1. MgScGa (space group P63/mmc), (10-10) surface, 8.2 Å film: HSE06 mean density of states in a window of roughly ±0.2 eV centred on E_F 0.799 states/eV per atom
2. Cu₂YMg (space group No. 225): HSE06 mean density of states in a window of roughly ±0.2 eV centred on E_F 0.707 states/eV per atom, avg. Fermi velocity v_F 5.067 10⁵ m/s
3. ZnAuPdMg (space group No. 216), (110) facet, 6.6 Å thick film: HSE06 mean density of states in a window of roughly ±0.2 eV centred on E_F 0.326 states/eV per atom
4. Ag₆LaBa₂ (space group No. 191), (101̄0) facet, 7.2 Å thick film: AM05 (remark: doubtful) mean density of states in a window of roughly ±0.2 eV centred on E_F 0.684 states/eV per atom
5. CoFe₂B₂ (space group No. 127), (101) facet, 5.0 Å thick film: BEEF-vdW mean density of states in a window of roughly ±0.2 eV centred on E_F 0.860 states/eV per atom, spin polarization near the Fermi level -43.38 %, largest local magnetic moment (spin contribution) 2.283 μ_B
6. Ag₇Pt₃, (110) slab, slab thickness ca. 9 Å, Miller indices {111} in the underlying cubic lattice, Au substitution at the outermost Ag positions: PBEsol mean density of states in a window of roughly ±0.2 eV centred on E_F 0.596 states/eV per atom
7. MgHfPtPd (space group F-43m), (110) surface, 11.4 Å film: HSE06 (remark: doubtful) mean density of states in a window of roughly ±0.2 eV centred on E_F 0.473 states/eV per atom
8. CuRbFCl₂ (space group No. 140), (100) facet, 14.6 Å thick film: r2SCAN (remark: doubtful: the k-mesh, or the interpolation on it, may be too coarse) mean density of states in a window of roughly ±0.2 eV centred on E_F 0.220 states/eV per atom